Calculated properties

PBEsol ΔSCF on HSE06 geometries gives an N atom (bonded to 3 Si at 1.77 to 1.82 Å; 2.9 Å from the defect's centre; 0.9 Å into the 4H-SiC from the interface at the C face (000-1) of 4H-SiC) at interstitial H (charge -1; 0.2 Å into the amorphous SiO2 from the interface at the C face (000-1) of 4H-SiC) in a stack of SiO2/4H-SiC structure (polar faces) after nitridation (remark: atoms' shifts narrowly missed their lab check; one small model of the interface; atoms move off their sites) a N 1s BE (vs. 4H-SiC VBM, calibrated to one measured line) of 396.64 eV. RPBE on rescaled r²SCAN geometries predicts that the Cu-Ti complex formed by replacing two Al atoms with one Cu and one Ti in aluminum (Fm-3m) (108-site cell, d_pair = 4.85 Å, site-to-site distance 4.88 Å, 2 host neighbors in common) (remark: the same calculation in r2SCAN missed its lab check on indium's pairs in Cu and Ag; may not be converged with the k-mesh) has a pair binding energy (positive when binding is favorable) of 0.029 eV. LC-ωPBE-D3(BJ)/SMD//B3LYP-D4 gives HF/H3O⁺ cleavage of the Si–H bond of the silicon model cluster SiH2(SiH3)–H in water (explicit solvation by 3 extra waters, 1 molar etchant in preassociated form, direct channel, not via an adduct) (remark: this method missed its lab check; the change with temperature is unreliable) a log10(k_Eyring/s⁻¹) per bond at 80 °C with 1 mol/L pre-associated etchant of -3.5. rev-vdW-DF2 predicts that the halfway point between AbBcBbA BcCaCcB and AbBcBbA CaAbAaC stacking in a parallel bilayer of WSi2N4 (compressive normal stress of 8 GPa across the layers, letters run bottom to top, capital letters denote anions) (remark: not checked against measurements) has an energy (enthalpy) relative to AbBcBbA BcCaCcB stacking of 38.83 meV per unit cell and an interlayer separation measured between the facing planes of atoms of 2.648 Å.